Computed values

We ran AK13 on Rb2BaMgSb2 [P-4m2] and found that its me* is 0.39 m_0.

We ran optPBE-vdW on Cd2Hg3Zn3S8 [P3m1] (remark: doubtful: the gap is so narrow that the bands may be inverted) and found that its me* is 0.06 m_0.

We ran SG4 on Rb2CsNbS4 [I-42m] and found that its me* is 1.11 m_0.

When CsLiTeBrCl5 [P1] is calculated with r2SCAN, the me* is 2.09 m_0.

We ran PBEsol on GaAl2B2N5 [Imm2] and found that its me* is 0.42 m_0.

When Ga4Ge2TeSe [I-4] is calculated with GLLB-SC, the me* is 0.03 m_0.

We ran r2SCAN on SrZn4S5 [C2/m] and found that its me* is 0.43 m_0.

We ran LMBJ on MgBeZn2Se4 [R3m] and found that its me* is 0.22 m_0.

When LiTi2IO6 [R3] is calculated with r²SCAN+rVV10, the me* is 1.18 m_0.

We ran MVS on InSbSSe2 [P3m1] and found that its me* is 0.20 m_0.

We ran MS0 on Ba2CuAgO8 [P1] (remark: doubtful) and found that its me* is 1.88 m_0.

When Ba2HfO4 [Pbam] is calculated with HSE12, the me* is 0.55 m_0.

We ran TASK on NaBeAs [P-6m2] and found that its me* is 0.63 m_0.

We ran r2SCAN on Ag2ZnSiO4 [I-4] and found that its me* is 0.32 m_0.

When RbCl2F [P4/mmm] is calculated with vdW-DF-C09, the me* is 0.46 m_0.

We ran r2SCAN on Cd3SnTe4 [I-42m] (remark: doubtful) and found that its me* is 0.27 m_0.

We ran MS0 on Ga2Al2N3P [Cmm2] and found that its me* is 0.25 m_0.

When PbSc2S4 [R-3m] is calculated with r²SCAN+rVV10, the me* is 2.01 m_0.

We ran HSE06 on CuAs3O8 [C2/m] (remark: doubtful: it relaxed to a cell whose proportions differ from the given one's by over 8%) and found that its me* is 0.53 m_0.

We ran r2SCAN on Na5CuO2Te [P4/mmm] (remark: doubtful) and found that its me* is 0.62 m_0.

When NaTaO2 [P63/mmc] is calculated with r²SCAN+D3(BJ), the me* is 1.15 m_0.

We ran PBEsol on La3AlS6 [P3m1] and found that its me* is 1.23 m_0.

When Sr2TlInCl2Br4 [Pm] is calculated with PBEsol, the me* is 0.78 m_0.

We ran optPBE-vdW on Mg4HgSeTe4 [Imm2] and found that its me* is 0.17 m_0.

We ran r²SCAN+SOC on CsMgAuSe2 [Cmme] and found that its me* is 0.41 m_0.

When Cd2GeSiN4 [I-4] is calculated with LDA, the me* is 0.25 m_0.

When Cs2KLaI6 [Fm-3m] is calculated with HSE06 (remark: doubtful), the me* is 1.04 m_0.

When PSCl [P3m1] is calculated with LDA, the me* is 0.69 m_0.

When TlK4CuO2S [P4/mmm] is calculated with PBEsol+U, the me* is 0.45 m_0.

We ran r²SCAN+rVV10 on ZnSc4As4S [R3m] and found that its me* is 3.39 m_0.

We ran r2SCAN on Mg3Zn2S4Te [P1] and found that its me* is 0.23 m_0.

We ran PBEsol on Mg2GeSiP4 [I-4] and found that its me* is 0.40 m_0.